Simulation summary

orthorhombic ordered Mg₀.₇₅Zn₀.₂₅O (Pmmm, no. 47); TASK; theoretical minimum vertical band gap 5.541 eV
monoclinic SrCaGe₂Se₄ (P2/m, no. 10), (001)-plane biaxial strain: +2.4%, cell clamped out of plane; DD-r²SCANH; theoretical minimum vertical band gap 2.080 eV